Simulation summary

crystal; case; method; remark; ground-state Bader charge of Mo [e]
Mo(110)/amorphous Al₂O₃/Mo(110) with an excess of 6.2 O atoms nm⁻²; "Mo atom (bonded to 1 Si at 2.50 Å and 12 Mo at 2.68 to 3.14 Å; bonded to the added Si; 2.3 Å into the electrode from the electrode's outer plane) at Si on Mo's site (0.3 Å into the electrode from the electrode's outer plane) in a stack"; r2SCAN; "one small model of the interface; the stack has a lower, rebuilt form"; 0.01